[r²SCAN] Ba2SrGe6 [Immm]: resistivity times mean free path along worst axis = 271 ×10⁻¹⁶ Ω m²
[r2SCAN+rVV10] In3Te [R-3m]: electrons per atom (filled shells, In 5s) = 1.3, band centre from the Fermi level (filled shells, In 5s) = -5.09 eV, electrons per atom (filled shells, In 5p) = 1.7, electrons per atom (filled shells, Te 5s) = 1.7, band centre from the Fermi level (filled shells, Te 5s) = -11.62 eV, electrons per atom (filled shells, Te 5p) = 4.2
[r²SCAN] Ca2CuRuO6 [C2]: energy above hull = 58 meV/atom, cohesive energy = 5.04 eV/atom, density = 5.08 g/cm³
[r2SCAN+rVV10 shifted to the HSE06 gap] C6H4N2S2 [P21/c]: refractive index at 589 nm (along b) = 1.71, refractive index at 589 nm (at 56° from c) = 2.08, refractive index at 589 nm (at 19° from a) = 2.34
[r2SCAN+U] BiMoO4 [Pnc2]: nearest neighbours (Mo–O) = 1.84 Å, nearest neighbours (Bi–O) = 2.31 Å
[r²SCAN] CaCo2Ga2B [P4/mmm]: permittivity at 633 nm (ε1) = 1.5, permittivity at 633 nm (ε2) = 11
[HSE06] Cs2AcScSe4 [P2/m]: calculated band gap = 2.5 eV
[r2SCAN+rVV10] Na2PtTe2 [Cmc21]: calculated least direct gap = 1.51 eV, calculated band gap with spin-orbit coupling = 0.88 eV
[r2SCAN+rVV10] RaHI [P4/nmm]: electron mass (in the ab plane) = 0.39 m_e, electron mass (along c) = 0.75 m_e
[r²SCAN] Hf5Ru4Pd [P4/mmm]: resistivity times mean free path along worst axis = 16.7 ×10⁻¹⁶ Ω m²
[r²SCAN] FePd5P [P4/mmm]: mean Bader basin volume (Fe) = 11.1 Å³, mean Bader basin volume (Pd) = 15.9 Å³, mean Bader basin volume (P) = 12.3 Å³
[r²SCAN] Zn12Al17 [I-43m]: mean Bader basin volume (Zn) = 17.1 Å³, mean Bader basin volume (Al) = 14.4 Å³